Computed values

r2SCAN molecular dynamics predicts that one impact of a neutral 50 eV Xe atom on Si(100)-(2×1), with one Cl on each dimer atom (incident along the normal, aimed at a point 0.1 Å from the highest Si atom, on a line that passes 0.75 Å from Cl 1.9 Å above the top and 0.10 Å from Si at the top, slab at 0 K) (remark: not checked against measurements; a longer run might end differently; not converged with the k-mesh; one trajectory, not a mean) has a number of the slab's original bonds that stay broken between surviving atoms after relaxing of 10 and a count of newly formed bonds among the remaining slab atoms after relaxation of 10.